CCSD(T)//ωB97X-D3(BJ) run on the gas-phase dissociative electron attachment e⁻ + ZnCl(OSiH3) → ZnCl + SiH3O⁻ (remark: not checked against measurements) finished: thermochemical threshold at 0 K = 1.35 eV
PBEsol + Boltzmann transport with a constant mean free path run on hexagonal AlZr5Sb3 (P6_3/mcm, hexagonal), r2SCAN structure (remark: the same calculation in r2SCAN missed its lab check) finished: ordinary Hall coefficient R0 at 295 K in a weak field parallel to a (negative for electron-like carriers) = 5.26 ×10⁻¹⁰ m³/C, normal Hall coefficient at 295 K in a weak magnetic field parallel to c (negative for n-type conduction) = -8.65 ×10⁻¹⁰ m³/C, direction-averaged ordinary low-field Hall coefficient RH at 295 K (negative for electrons) = 0.621 ×10⁻¹⁰ m³/C
LAK on r2SCAN geometries run on Al-doped Si3Ge (P-4m2, 1.04% of Si sites substituted, 3.8×10²⁰ cm⁻³), ordered alloy, periodic array of neutral dopants, site beside 2 Si and 2 Ge, at the undoped r2SCAN lattice, site symmetry mm2, no spin-orbit coupling (remark: not checked against measurements; another form is close in energy, and other methods may prefer it) finished: shift of the valence band maximum on doping, referenced to the host atomic cores = 0.077 eV, Bloch character retained by the valence band edge = 94 %, proportion of the VBM wavefunction residing on Al = 2.1 %, host-core-aligned shift of the conduction band minimum (CBM) with doping = 0.026 eV, spectral weight PKm(k) of the conduction band edge state = 99 %, Al contribution to the conduction band minimum = 0.4 %
r2SCAN meta-GGA run on amorphous In-Ga-Zn oxide (In:Ga:Zn = 1:2:1), Zn atom (neighbours O at 1.91, 1.94 and 2.18 Å; H at 1.61 Å; nearest metal Ga at 3.14 Å; 1.61 Å from the defect) at interstitial H (charge -1; as H on metal; nearest metals Zn at 1.6 Å, In at 1.9 Å, Ga at 2.8 Å, In at 2.9 Å and In at 2.9 Å) (remark: not checked against measurements; a learned potential made the glass; usually not the lowest form at this charge; without the cell's charged background, about 0.2 eV higher per unit of positive charge; with the core hole its sign may differ) finished: initial-state contribution to the Zn 1s binding energy shift from the average over Zn atoms in the defect-free film = 0.17 eV, change in the atom's initial-state Zn 1s binding energy on introducing the defect = -0.12 eV
ωB97M-V//r2SCAN+rVV10 run on α-AlF3(01-12) at its fivefold site, reaction Al* + 3 F* + Hhfac(g) → Al vacancy + AlF2(hfac)(g) + HF(g) at a top Al atom (originally bonded to 5 F), 1.92 nm² cell (remark: r2SCAN+rVV10 missed its lab check on which materials etch) finished: overall reaction energy per atom removed = 4.53 eV
rev-vdW-DF2 run on Ge in place of one Si atom 1.4 Å below the Si-terminated MnP-type RhSi(011) surface, axes b < a < c finished: vertical position of Ge above the clean surface's outermost atoms = -1.37 Å, Ge displacement from the ideal lattice site = 0.06 Å, nearest Ge–Rh separation = 2.43 Å, nearest Ge–Si separation = 2.56 Å, net Bader charge of Ge = 0.34 e, maximum host-atom displacement = 0.11 Å
binary-encounter-Bethe (BEB) theory on Hartree-Fock orbitals with an ωB97M-V threshold run on gaseous P(vinyl), name: vinylphosphorus (remark: not checked against measurements) finished: peak electron-impact total ionization cross section (TICS) = 8.51 Å², electron energy at which the ionization cross section peaks = 65 eV
DFT (PBEsol) run on perovskite phase of SrTiO3, (111) film at -1% biaxial strain, space group P1, pseudocubic axes a ≤ b ≤ c (remark: not checked against measurements; functionals disagree on whether it's polar; its symmetry isn't settled; omits the quantum motion that keeps real SrTiO3 non-polar) finished: site-averaged Ti polar displacement δa = 0.029 Å, mean polar off-centring of titanium along the b axis = 0.028 Å, polar displacement parallel to c averaged over titanium sites = 0.006 Å